When ordered Au3I0.5Br1.5 (Cmcm, #63) is calculated with HSE06, the computed smallest direct gap is 2.30 eV.